Computed values

crystal; space group; method; bulk/shear modulus ratio; compressional wave velocity [km/s]; vt [km/s]; average acoustic velocity [km/s]; Debye temperature θD [K]; κL,min [W m⁻¹ K⁻¹]
monoclinic EuB2F8; C2/m, No. 12; DFT (r2SCAN); 3.17; 4.13; 1.95; 2.19; 289; 0.88